Computed values

[binary-encounter-Bethe (BEB) theory on Hartree-Fock orbitals with an ωB97M-V threshold] gaseous CrO2H2, name: dihydridodioxochromium (remark: not checked against measurements; its ionization threshold is unsure; Hartree-Fock's electronic state may differ from DFT's): total electron-impact ionization cross section at 200 eV = 5.50 Å², total electron-impact ionization cross section at 500 eV = 3.52 Å², total electron-impact ionization cross section at 1000 eV = 2.22 Å²
[binary-encounter-Bethe (BEB) theory on Hartree-Fock orbitals with an ωB97M-V threshold] gaseous CoF2(OH), name: difluoro(hydroxo)cobalt (remark: not checked against measurements; Hartree-Fock's electronic state may differ from DFT's): total electron-impact ionization cross section at 200 eV = 5.71 Å², total electron-impact ionization cross section at 500 eV = 3.90 Å², total electron-impact ionization cross section at 1000 eV = 2.53 Å²
[binary-encounter-Bethe (BEB) theory on Hartree-Fock orbitals with an ωB97M-V threshold] gaseous HfF2(OH)2, name: difluorodihydroxohafnium (remark: not checked against measurements; Hartree-Fock's electronic state may differ from DFT's): total electron-impact ionization cross section at 200 eV = 7.77 Å², total electron-impact ionization cross section at 500 eV = 5.05 Å², total electron-impact ionization cross section at 1000 eV = 3.19 Å²
[binary-encounter-Bethe (BEB) theory on Hartree-Fock orbitals with an ωB97M-V threshold] gaseous AlF3(CO), name: carbonyltrifluoroaluminium (remark: not checked against measurements; its ionization threshold is unsure): total electron-impact ionization cross section at 200 eV = 6.58 Å², total electron-impact ionization cross section at 500 eV = 4.35 Å², total electron-impact ionization cross section at 1000 eV = 2.77 Å²
[binary-encounter-Bethe (BEB) theory on Hartree-Fock orbitals with an ωB97M-V threshold] gaseous ZnF2, name: zinc difluoride (remark: not checked against measurements): total electron-impact ionization cross section at 200 eV = 4.56 Å², total electron-impact ionization cross section at 500 eV = 3.25 Å², total electron-impact ionization cross section at 1000 eV = 2.17 Å²
[binary-encounter-Bethe (BEB) theory on Hartree-Fock orbitals with an ωB97M-V threshold] gaseous CF3CH2CHF2, name: 1,1,1,3,3-pentafluoropropane (remark: not checked against measurements; its ionization threshold is unsure): total electron-impact ionization cross section at 200 eV = 9.00 Å², total electron-impact ionization cross section at 500 eV = 5.99 Å², total electron-impact ionization cross section at 1000 eV = 3.82 Å²
[binary-encounter-Bethe (BEB) theory on Hartree-Fock orbitals with an ωB97M-V threshold] gaseous InF3(NCMe), name: (acetonitrile)trifluoroindium (remark: not checked against measurements; its ionization threshold is unsure): total electron-impact ionization cross section at 200 eV = 10.6 Å², total electron-impact ionization cross section at 500 eV = 6.94 Å², total electron-impact ionization cross section at 1000 eV = 4.41 Å²
[binary-encounter-Bethe (BEB) theory on Hartree-Fock orbitals with an ωB97M-V threshold] gaseous NH, name: imidogen (remark: not checked against measurements): total electron-impact ionization cross section at 200 eV = 1.65 Å², total electron-impact ionization cross section at 500 eV = 1.01 Å², total electron-impact ionization cross section at 1000 eV = 0.622 Å²
[binary-encounter-Bethe (BEB) theory on Hartree-Fock orbitals with an ωB97M-V threshold] gaseous OsO4, name: osmium tetroxide (remark: not checked against measurements; its ionization threshold is unsure; Hartree-Fock's electronic state may differ from DFT's): total electron-impact ionization cross section at 200 eV = 7.60 Å², total electron-impact ionization cross section at 500 eV = 4.90 Å², total electron-impact ionization cross section at 1000 eV = 3.08 Å²
[binary-encounter-Bethe (BEB) theory on Hartree-Fock orbitals with an ωB97M-V threshold] gaseous BH(OH)2, name: dihydroxyborane (remark: not checked against measurements): total electron-impact ionization cross section at 200 eV = 4.70 Å², total electron-impact ionization cross section at 500 eV = 2.91 Å², total electron-impact ionization cross section at 1000 eV = 1.80 Å²
[binary-encounter-Bethe (BEB) theory on Hartree-Fock orbitals with an ωB97M-V threshold] gaseous c-C3F6O, name: hexafluoropropylene oxide (remark: not checked against measurements): total electron-impact ionization cross section at 200 eV = 9.72 Å², total electron-impact ionization cross section at 500 eV = 6.61 Å², total electron-impact ionization cross section at 1000 eV = 4.26 Å²
[binary-encounter-Bethe (BEB) theory on Hartree-Fock orbitals with an ωB97M-V threshold] gaseous MoF5(NCO), name: pentafluoro(isocyanato)molybdenum (remark: not checked against measurements; Hartree-Fock's electronic state may differ from DFT's): total electron-impact ionization cross section at 200 eV = 10.6 Å², total electron-impact ionization cross section at 500 eV = 7.07 Å², total electron-impact ionization cross section at 1000 eV = 4.53 Å²